K2 O5 V2 [C2/m] | r2SCAN+U | nearest neighbours (V–O) 1.66 Å | nearest neighbours (K–O) 2.72 Å
Cs2 O3 Pu1 [Cmc2_1] | r2SCAN+U | electrons per atom (filled shells, Cs 5p) 5.9 | band centre from the valence band top (filled shells, Cs 5p) -8.33 eV | electrons per atom (filled shells, Pu 6d) 1.7 | band centre from the valence band top (filled shells, Pu 6d) -2.71 eV | electrons per atom (filled shells, Pu 5f) 4.7 | band centre from the valence band top (filled shells, Pu 5f) -1.34 eV
Ag3 Bi4 O12 [Im-3] | r²SCAN | reflectance (450 nm) 32 % | reflectance (550 nm) 25 % | reflectance (633 nm) 27 % | reflectance (650 nm) 28 %
Sn2 Sr1 Te3 [P-3m1] | r2SCAN+rVV10 | mean electron effective mass 0.26 electron masses
MgZnSi2As4 [I-4] | r²SCAN | electrons per atom (filled shells, Zn 3d) 10 | band centre from the valence band top (filled shells, Zn 3d) -6.79 eV | electrons per atom (filled shells, Si 3p) 2.4 | electrons per atom (filled shells, As 4s) 1.6 | band centre from the valence band top (filled shells, As 4s) -10.77 eV | electrons per atom (filled shells, As 4p) 4.1
TiPd3Pt6 [P21/m] | r²SCAN | resistivity times mean free path along worst axis 16.9 ×10⁻¹⁶ Ω m²
KLu5S8 [C2/m] | r2SCAN+rVV10 shifted to the HSE06 gap | refractive index at long wavelengths 2.31 | electronic permittivity 5.32 | refractive index at 589 nm 2.42 | birefringence at long wavelengths 0.089 | birefringence at 589 nm 0.111 | Abbe number 15
Ge2 Ni1 P3 [Imm2] | r²SCAN | mean Bader charge (Ni) 0.12 e | mean Bader charge (Ge) 0.68 e | mean Bader charge (P) -0.49 e
RbLiZn2O3 [P42/mnm] | r²SCAN | field gradient Vzz (Rb) -1.98 ×10²¹ V/m² | field gradient's asymmetry (Rb) 0.33 | quadrupole coupling size (Rb) 6.39 MHz | highest NQR line (Rb) 3.25 MHz | field gradient Vzz (Li) -0.162 ×10²¹ V/m² | field gradient's asymmetry (Li) 0.55
Ca2NiIrO6 [P21/c] | r2SCAN+U | mean electron effective mass 4.80 electron masses
ZrFe5P3 [Pnma] | r²SCAN | density 7.04 g/cm³
Al1 Au6 Ba2 Si1 [Immm] | r²SCAN | mean Bader basin volume (Ba) 26.8 Å³ | mean Bader basin volume (Au) 28.8 Å³ | mean Bader basin volume (Al) 6.7 Å³ | mean Bader basin volume (Si) 11.7 Å³
Ca3IrIn3Sn2 [P-62m] | r²SCAN | states at Fermi level with spin-orbit coupling 0.68 per eV per atom
Ag4TeS [Imma] | r²SCAN | volume 22.2 Å³ per atom
Br4 Cu1 Rb1 Tl1 [P2_1] | r2SCAN+U+rVV10 | band centre from the valence band top (filled shells, Cu 3d) -3.20 eV | electrons per atom (filled shells, Br 4p) 5.5 | band centre from the valence band top (filled shells, Br 4p) -1.59 eV
Hf1 Nb6 Ta1 [Amm2] | r²SCAN | formation energy 0.04 eV per atom
Au1 Pd6 Rh1 [P4/mmm] | r²SCAN | site moments (Rh) 1.37 μB | site moments (Au) 0.05 μB
Au1 Cu3 In1 [Imma] | r²SCAN | electrons per atom (filled shells, In 5p) 2.7 | band centre from the Fermi level (filled shells, In 5p) -3.86 eV
Ca2 Pt1 Zn3 [P6_3/mmc] | r²SCAN | bulk modulus 73 GPa
In2 Ir1 Sc8 [Immm] | r²SCAN | log moment slope with log volume 0.07 | hydrostatic bulk modulus 72.4 GPa
elpasolite Cs2NaBiF6 [Fm-3m] | r²SCAN | mean Bader charge (Cs) 0.91 e | mean Bader charge (Na) 0.91 e | mean Bader charge (Bi) 2.19 e | mean Bader charge (F) -0.82 e
C9H10N2S [P-1] | r2SCAN+rVV10 | mean Bader charge (C) 0.21 e | mean Bader charge (H) 0.06 e | mean Bader charge (N) -1.29 e | mean Bader charge (S) 0.04 e
In2 O7 Si2 [Fd-3m] | r2SCAN shifted to the HSE06 gap | refractive index at long wavelengths 1.90 | electronic permittivity 3.62 | refractive index at 589 nm 1.93 | Abbe number 50 | onset of direct absorption at 1 per μm 4.79 eV | theoretical onset above band gap 1.08 eV
Pd1 Pt3 Y4 [Pm] | r²SCAN | theoretical band gap with spin-orbit coupling 0.00 eV